First-principles data

Formula & Symmetry & Case & Theory & Remark & Result \\
\hline
Hg(C₅H₇O₂)(H₂O)⁺ (aq) & - & linear, singlet, ligand bound by 1 C; ligand, in any protonation state: acetylacetonate & ωB97M-V/SMD//B3LYP-D4 with no outer waters & - & ε_HOMO -10.021 eV; ε_LUMO (orbital may be diffuse) -0.244 eV; ΔG_solv (implicit solvent) -351.3 kJ/mol; dipole moment about the center of mass 12.68 D \\
a 2-atom Co cluster on Cu(100) & - & lowest form found, unreacted with the surface & RPBE & the same calculation in r2SCAN+rVV10 missed its lab check & average adatom–adatom binding energy per atom of the cluster, isolated-adatom reference (positive = attractive) 0.34 eV; detachment energy of one atom to an isolated adatom 0.67 eV; E_form per atom (vs. bulk metal) 1.40 eV; E_b/n relative to isolated gas-phase atoms (positive = bound) 2.95 eV \\
loss of one I atom from adsorbed CH₃I to the Al/Sc-terminated Al₃Sc(111) surface, leaving CH₃* and I* & - & - & harmonic transition-state theory on RPBE//rev-vdW-DF2 & - & log10 of the forward rate constant in s⁻¹ at 200 °C 4.8; log10 of the forward rate constant in s⁻¹ at 300 °C 6.2; log10 of the forward rate constant in s⁻¹ at 400 °C 7.1; log10 k_b (s⁻¹ per site, unit coverages) at 300 °C -4.5; log10 of the probability of reaction per surface impingement from the gas at 300 °C -7.3 \\
wurtzite AlN co-doped with Zn (4.17% of cation sites) and Ta (2.08% of cation sites) & - & stress-free, one quasi-random Al45Zn2TaN48 cell, uniform polarization reversal through the layered hexagonal structure & HSE06 on r2SCAN+rVV10 geometries & - & theoretical energy gap (at the transition state) 3.30 eV \\
rock salt Al0.67Sc0.33N with P on 8.33% of the anion sites & - & stress-free, one quasi-random Al32Sc16P4N44 cell & HSE06 on r2SCAN+rVV10 geometries & not checked against measurements & valence band top measured from that of the wurtzite phase, using anion alignment 1.24 eV; ΔE_c relative to wurtzite (anion-aligned) -0.33 eV \\
Ge3≡Ge• dangling bond near the SiO₂/Ge(001) interface & - & 1.1 Å into the Ge from interface 2, total charge 0, reaction: Ge• + H2 → Ge-H + H & r2SCAN & one path at one site in one model; a doubtful saddle; no saddle lies above both ends; not checked against measurements & E_TS − E(DB⁰) − E(H₂, gas) 1.49 eV \\
CuZrGe & Pnma, no. 62 & r2SCAN structure, axes b < a < c & r2SCAN with spin–orbit coupling & - & average Fermi velocity 3.95 ×10⁵ m/s \\
N2 adsorbed on fluorinated monoclinic ZrO2(-111), with 18.0 F per nm² & - & coverage 0.75 per nm², intact & RPBE-D3//r2SCAN+rVV10 & not checked against measurements; the surface is metastable, as it has a lower form & adsorbate binding energy E_b (more negative = stronger binding) -0.06 eV \\
formation of SiClOC(CH₃)(CHC(CH₃)(O))* and Cl* from SiCl₂OC(CH₃)(CHC(CH₃)(O))* on the IrSi(011) surface terminated by Si atoms (axes chosen so that b < a < c) & - & - & RPBE//rev-vdW-DF2 & - & activation barrier relative to the adsorbed reactant 0.22 eV \\
alpha-quartz SiO₂ & - & substitutional Se on the O site, charge -1, spin 1/2, about C1 symmetry, nucleus: O with 2 Si at 1.59 to 1.67 Å, 1.67 Å from the atom with the most spin & r2SCAN on HSE06 geometries & this charge is never the stable one & eQV_zz/h at the ¹⁷O nucleus -4.95 MHz; atomic spin population (Voronoi partitioning) 0.017 electrons \\
Sc-doped wurtzite AlN with Sc on 41.7% of cation sites & - & stress-free, one quasi-random Al28Sc20N48 cell, single domain & PBEsol & uncertain, as one strain is very soft; functionals disagree widely & piezoelectric tensor component d33 67.1 pm/V \\
elementary step AlH(CH₃)* → AlH* + CH₃* on NiAl(110) with mixed Al/Ni termination & - & - & harmonic transition-state theory on rev-vdW-DF2 & this method missed its lab check on barriers & log10 of the forward rate constant in s⁻¹ at 200 °C 1.5; log10 of the forward rate constant in s⁻¹ at 300 °C 3.3; log10 of the forward rate constant in s⁻¹ at 400 °C 4.5; log10 k_b (s⁻¹ per site, unit coverages) at 300 °C 11.3 \\
clean, distorted cubic TaN(100) surface & - & C atom (in C3H10NSi; bonded to 3 H and Si; one of 2 alike) of reacted SiMe3(NHSiMe3) (split into C3H10NSi (on Ta) and C3H9Si (on Ta)), coverage 0.65 per nm² & PBEsol ΔSCF on r2SCAN+rVV10 geometries & not checked against measurements; the thin slab distorts; the surface is metastable, as it has a lower form; the slab is probably too thin, so it may be 0.4 eV off; other products may be lower; the hole is probably overscreened in this small cell; a charge-transfer final state, so the main line may lie higher & core-level C 1s binding-energy shift (relative to C bonded to 3 H and Si in gaseous SiMe3(NHSiMe3), after adding the adsorbate-free surface's work function) -1.06 eV \\
Lu-doped wurtzite GaN with Lu on 8.33% of cation sites & - & (0001) film at +2% biaxial strain, one quasi-random Ga44Lu4N48 cell, single domain & PBEsol & not checked against measurements & elastic constant C11 284 GPa; elastic constant C12 104 GPa; elastic constant C13 94 GPa; elastic constant C33 288 GPa; elastic constant C44 88 GPa \\
amorphous In-Ga-Zn oxide (In:Ga:Zn = 2:1:1) & - & Zn atom (bonded to 4 O at 1.86 to 2.00 Å), defect-free, quenched sample 4 & r2SCAN & such values missed their lab check; a learned potential made the glass & electric quadrupole interaction constant C_Q(⁶⁷Zn) -23.8 MHz; asymmetry η_Q of the quadrupole coupling tensor 0.89 \\
wurtzite GaN co-doped with Zn (25% of cation sites) and Si (25% of cation sites) & - & stress-free, one quasi-random Ga24Zn12Si12N48 cell, uniform polarization reversal through the layered hexagonal structure & HSE06 on r2SCAN+rVV10 geometries & - & theoretical energy gap (at the transition state) 2.39 eV \\
dissociation of SiH* into H* and Si* on Si-terminated C54 TiSi₂(111) & - & - & harmonic transition-state theory on RPBE//rev-vdW-DF2 & the surface itself rearranges & log10 k_b (s⁻¹ per site, unit coverages) at 300 °C 9.9 \\
the reaction Ru(cymene)(tmm)(g) + 14 NH3(g) → Ru(s) + 14 HCN(g) + 24 H2(g) & - & cymene: p-cymene, tmm: trimethylenemethane & r2SCAN+rVV10//rev-vdW-DF2 & this method missed its lab check, putting depositions too far uphill & electronic energy change of the reaction, ΔE 34.12 eV; reaction Gibbs energy at 200 °C with all gaseous species at partial pressures of 1 bar 13.86 eV; reaction Gibbs energy at 300 °C with all gaseous species at partial pressures of 1 bar 10.79 eV; reaction Gibbs energy at 400 °C with all gaseous species at partial pressures of 1 bar 7.66 eV \\
the gas-phase dissociation MoCp2(NH2)2 → MoCp2(NH2) + NH2 & - & - & PBE0-D3(BJ)//ωB97X-D3(BJ) & not checked against measurements & BDE at 0 K 1.99 eV \\
subsurface interstitial H under the Ni-terminated δ-Ni2Si(100) surface & - & axes b < a < c, 1.9 H atoms/nm², most stable site 2.15 to 4.3 Å deep & RPBE on rescaled rev-vdW-DF2 geometries & the same calculation in rev-vdW-DF2 missed its lab check on pure metals; the clean slab may be magnetic & H solution energy relative to half a gas-phase H₂ molecule (negative if exothermic) 0.96 eV \\
a-InGaZnO₄ (cooling rate 270 K/ps) & - & Ga atom (bonded to 3 O; to 4 O without the defect; 1.80 Å from the defect) at an O vacancy (charge 0; the missing O was bonded to 2 Ga and 1 Zn; nearest metals Zn at 1.6 Å, Ga at 1.8 Å, Ga at 1.8 Å, Zn at 3.2 Å and In at 3.4 Å) & r2SCAN & not checked against measurements; a learned potential made the glass; with the core hole its sign may differ & initial-state ΔBE(Ga 1s) vs. the Ga mean in the defect-free film 0.29 eV; Ga 1s binding energy shift without final-state effects, relative to the same atom in the absence of the defect 0.50 eV \\
hydroxylated α-Al₂O₃(0001) termination with 15.3 μ-OH/nm² & - & Al atom (in AlCl; bonded to Cl, and to 3 O of the surface) of the adsorbed product of the step O-H* + O-AlMeCl* → (O)2AlCl* + CH4 (earlier: AlMe2Cl monomer binds at O-H and loses Me as CH4), coverage 0.73 per nm² & HSE06 ΔSCF on r2SCAN+rVV10 geometries & its lab check passed, but had no case like this; the product may have lower forms & ΔE_B(Al 2p3/2) relative to the substrate line 0.56 eV \\
lanthanum-doped ZrO₂ in the polar Pca2_1 phase, La on 6.25% of cation sites with compensating V_O on 1.56% of O sites & - & (001) film at -2% biaxial strain, one quasi-random Zr30La2O63 cell, single domain, axis 1 the long one and 3 along the polarization as counted from fluorite & r2SCAN & not checked against measurements & elastic constant C44 82 GPa; elastic constant C55 81 GPa; elastic constant C66 120 GPa \\
process Mo(NH₂)F₂(a) → Mo(HF)(NH)F(a) on a β-Mo₂N(001) slab terminated by Mo/N & - & - & optB88-vdW//rev-vdW-DF2 & this method puts whole depositions too far uphill & energy change of the surface reaction, each species adsorbed on its own 1.35 eV \\
gaseous TiI3 & - & 10 Pa in 100 Pa of N2 & unimolecular rate theory on ωB97M(2)//PBE0-D3(BJ) & the same calculation in ωB97M-V missed its lab check on main-group rates & log₁₀ k_uni,tot (s⁻¹), upper bound for one-step decomposition at T = 100 °C -25.5; log₁₀ k_uni,tot (s⁻¹), upper bound for one-step decomposition at T = 200 °C -17.6; log₁₀ k_uni,tot (s⁻¹), upper bound for one-step decomposition at T = 300 °C -12.5; log₁₀ k_uni,tot (s⁻¹), upper bound for one-step decomposition at T = 400 °C -9.0; minimum possible temperature for the overall single-step unimolecular decomposition rate to reach 0.01 s⁻¹ 780 °C \\
single phosphorus solute atom on a substitutional site 4.4 Å below the (110) surface of tungsten & - & - & BEEF-vdW on rescaled rev-vdW-DF2 geometries & the same calculation in rev-vdW-DF2 missed its lab check on pure metals & ΔE for host + PH₃(g) → host with P in place of one W + 3/2 H₂(g) + W(s) 1.20 eV \\
reaction WF₆(g) + 7/6 Si₃H₈(g) → WSi₂(s) + 3/2 SiF₄(g) + 14/3 H₂(g) & - & - & optB88-vdW//rev-vdW-DF2 & this method missed its lab check, putting depositions too far uphill & electronic energy change of the reaction, ΔE -5.96 eV; reaction Gibbs energy at 200 °C with all gaseous species at partial pressures of 1 bar -7.91 eV; reaction Gibbs energy at 300 °C with all gaseous species at partial pressures of 1 bar -8.27 eV; reaction Gibbs energy at 400 °C with all gaseous species at partial pressures of 1 bar -8.65 eV \\
POI + O⁻ channel of DEA to gaseous PO₂I & - & - & PBE0-D3(BJ)//ωB97X-D3(BJ) & not checked against measurements & thermodynamic energy threshold E_thr at 0 K 3.59 eV \\
a-InGaZnO (In:Ga:Zn = 2:2:1) & - & O atom (bonded to 1 In and 2 Ga at 1.82 to 2.20 Å), defect-free, quenched sample 1 & HSE06 on r2SCAN geometries & such values missed their lab check; a learned potential made the glass & oxygen-17 quadrupolar coupling C_Q 5.75 MHz \\
amorphous phase of Ga₂O₃ & - & reaction Ga-O + H2O → Ga-OH + H-O of one molecule with one Ga-O bond, at one 1.82 Å bond picked as typical, with the attacked Ga bonded to 4 O, and the leaving O to 3 Ga at angles of 119° and 133° to the bond & r2SCAN on r2SCAN+rVV10 geometries & the same calculation in r2SCAN+rVV10 missed its lab check on reaction energies; a learned potential made the glass; other bonds change too; the search is unsure in glasses with a metal; the attacked bond doesn't fully break & E(product) − E(empty glass) − E(free molecule) -0.06 eV \\
Si(110) slab with the remaining surface sites capped by H atoms & - & reaction CH3* + H* → CH4(g) (recombinative desorption) at two top atoms that surface each other across a trough (Si-CH3 and Ge-H), 1.25 nm² cell & transition-state theory on HSE06-D3(BJ)//r2SCAN+rVV10 & r2SCAN+rVV10 missed its lab check on barriers & log10 of the rate constant of crossing the barrier in s⁻¹ (from the start of the path, 400 °C) -6.5; log10 of the rate constant of crossing the barrier in s⁻¹ (from the start of the path, 600 °C) -2.0; log10 of the rate constant of crossing the barrier in s⁻¹ (from the start of the path, 800 °C) 0.8; log10 of the rate constant of crossing the barrier in s⁻¹ (from the start of the path, 1000 °C) 2.8 \\
asymmetric 43.1° grain boundary (3 -15 5)/(13 -9 3) (Σ37) in CsCl-type RuAl & - & - & PBEsol & not checked against measurements & grain boundary energy 1.73 J m⁻² \\